non-crystalline InGaZnO$_{4}$ formed by cooling at 270 kelvin per picosecond, O atom (bonded to 2 In, 1 Ga and 1 Zn; 3.95 Å from the defect) at an O vacancy holding two H (charge 0; as two H on metals; the missing O was bonded to 3 Zn; nearest metals Zn at 1.6 Å, Zn at 2.1 Å, Zn at 2.3 Å, Zn at 3.1 Å and In at 3.7 Å) / r2SCAN (remark: such values missed their lab check; a learned potential made the glass) / C_Q (e²qQ/h) of ¹⁷O: -3.09 MHz / asymmetry parameter of the nuclear quadrupole interaction: 0.76